1. hexagonal SrAgIn in P-62m, no. 189, (10-10) facet, 6.7 Å film: r2SCAN+SOC (remark: doubtful) density of states within about 0.2 eV of the Fermi level 0.516 states/eV per atom
2. Sr6RhSb2, (10-10) slab, about 8 Å thick (on the ordered crystal's own axes), with Ca for the outermost Sr: DFT (PBEsol) density of states within about 0.2 eV of the Fermi level 0.531 states/eV per atom